LAK on r²SCAN geometries predicts that a Zn atom (bonded to 4 O; 3.59 Å from the defect) at an O vacancy holding two H (charge +2; as one H on metal and a hydroxyl; the missing O was bonded to 3 Ga; nearest metals Ga at 1.6 Å, Ga at 2.1 Å, Ga at 2.7 Å, Ga at 2.9 Å and In at 3.4 Å) in amorphous InGaZnO4 (cooled at 3 K/ps) (remark: such values missed their lab check; a learned potential made the glass; includes a lasting rearrangement of the glass) has a ⁶⁷Zn quadrupolar coupling constant C_Q of 13.9 MHz.